DFT results

At the RPBE ΔSCF on r2SCAN+rVV10 geometries level, a surface Ti atom (bonded to H and 8 Si, and to B of the adsorbate; level with the adsorbate-free surface's top heavy atom) beside reacted B2H6 (rearranged) on bare C54-TiSi2(001) (coverage 0.64 per nm²) (remark: its lab check passed, but had no case like this; the thin slab distorts; the surface is metastable, as it has a lower form; other products may be lower) shows a Ti 2p3/2 CLS relative to the substrate component of 0.55 eV. At the RPBE ΔSCF on r2SCAN+rVV10 geometries level, a surface Ti atom (bonded to 5 N, and to O of the adsorbate; 0.2 Å above the adsorbate-free surface's top heavy atom) beside the adsorbed product of the step MoO2Cl2 → MoO2Cl* + Cl* on clean (100) surface of TiN (adsorbate coverage of 0.86 per nm²) (remark: its lab check passed, but had no case like this; the product may have lower forms) shows a Ti 2p3/2 CLS relative to the substrate component of 0.55 eV.